Calculated properties

crystal, symmetry, case, method, remark, result
Mo3NbS7Se, Pm, "Bi_Mo center (next to 6 S), 1/6 substitution", TM, -, electronic DOS in a window of about ±0.4 eV centered on the Fermi energy 0.210 states/eV per atom
O2Se3Y4, C2/m, "P_Se center (6-fold site), 1/9 substitution", DFT-HSE06, -, electronic DOS in a window of about ±0.4 eV centered on the Fermi energy 0.220 states/eV per atom
OSe2VY, C2/m, "neutral v_Se center (3-fold site), 30-atom host supercell", DFT-PBEsol, -, electronic DOS in a window of about ±0.4 eV centered on the Fermi energy 0.550 states/eV per atom; spin polarization ratio near the Fermi energy 87.12 %; total spin moment per cell 14 μB; maximum atom-resolved spin moment 1.929 μB
CoSc2Si2, C2/m, "neutral V_Sc center (10-fold site), 30-atom host supercell", GAM, -, electronic DOS in a window of about ±0.4 eV centered on the Fermi energy 0.704 states/eV per atom
AuBr2Se6, P-1, -, DFT (LDA), "doubtful: the average over energy may be far from the value at the Fermi level itself, and can even change the other way", electronic DOS in a window of about ±0.4 eV centered on the Fermi energy 0.323 states/eV per atom
ordered Ba0.75Sr0.25PtIn2, Cm, -, DFT-PBEsol, -, electronic DOS in a window of about ±0.4 eV centered on the Fermi energy 0.442 states/eV per atom; enthalpy of mixing ΔH_mix from the Cmcm end members BaPtIn2 and SrPtIn2 3.547 meV/atom
Ca4Se5Y, I4/mmm, "neutral V_Ca center (site 1 of 2), 30-atom host supercell", DFT-PBEsol, -, electronic DOS in a window of about ±0.4 eV centered on the Fermi energy 0.095 states/eV per atom
AgCu9, Cmmm, -, DFT-HSE06, -, electronic DOS in a window of about ±0.4 eV centered on the Fermi energy 0.203 states/eV per atom
Nb11W, Immm, "neutral V_Nb center (site 4 of 5), 36-atom host supercell", DFT-r2SCAN, -, electronic DOS in a window of about ±0.4 eV centered on the Fermi energy 1.211 states/eV per atom
Mo2Ta5, R-3m, "Zr_Ta center (next to 4 Mo and 10 Ta), 2.5% Zr-doped", DFT-PBEsol, -, electronic DOS in a window of about ±0.4 eV centered on the Fermi energy 0.951 states/eV per atom
ClFeO3Sr2, P4/nmm, "N_O center (next to 1 Fe), 8.33% N-doped", DFT-PBEsol, -, electronic DOS in a window of about ±0.4 eV centered on the Fermi energy 0.373 states/eV per atom; spin polarization ratio near the Fermi energy -66.14 %; total spin moment per cell 16.01 μB; maximum atom-resolved spin moment 3.546 μB
AgTi2, I4/mmm, "Au_Ti center, 1/18 substitution", HSEsol, -, electronic DOS in a window of about ±0.4 eV centered on the Fermi energy 0.469 states/eV per atom
AgSn4, C2/m, "neutral Sn vacancy, 30-atom cell", DFT (LDA), -, electronic DOS in a window of about ±0.4 eV centered on the Fermi energy 0.430 states/eV per atom
CaCo2BP, I4mm, -, optB88-vdW, -, electronic DOS in a window of about ±0.4 eV centered on the Fermi energy 0.451 states/eV per atom
CrB-type strontium monogermanide, Cmcm, "Ca_Sr center, 1/16 substitution", DFT (LDA), -, electronic DOS in a window of about ±0.4 eV centered on the Fermi energy 0.392 states/eV per atom
Al6Co2Cu3Ni, Cm, "Pd_Cu center (site 2 of 3), 1/9 substitution", DFT-PBEsol, -, electronic DOS in a window of about ±0.4 eV centered on the Fermi energy 0.378 states/eV per atom; spin polarization ratio near the Fermi energy -2.23 %